Computed values

With r2SCAN+rVV10, we obtain for Cs single atom on defective free-standing 1H-WSe2 monolayer with a seven-atom vacancy (1 W + its 6 Se neighbours) (at the transition state for passing through) an energy penalty for distorting the sheet of 0.11 eV.
With r2SCAN+rVV10, we obtain for one Cd atom on unsupported monolayer hexagonal BN containing a Stone-Wales defect (at the transition state for passing through) (remark: the atom heals the defect) an energy penalty for distorting the sheet of 5.46 eV.
Calculations on lone Ca adatom on a suspended 1H-MoS2 sheet, one layer thick, with a 21.8° tilt boundary of pentagons and heptagons with Mo-Mo bonds (at the transition state for passing through) with r2SCAN+rVV10 (remark: the saddle is unconfirmed) yield an energy penalty for distorting the sheet of 2.88 eV.
With r2SCAN+rVV10, we obtain for one Zr atom on free-standing monolayer 1T-SnS2 with two S vacancies, one in each face and as close as they can be (at the transition state for passing through) an energy penalty for distorting the sheet of 3.42 eV.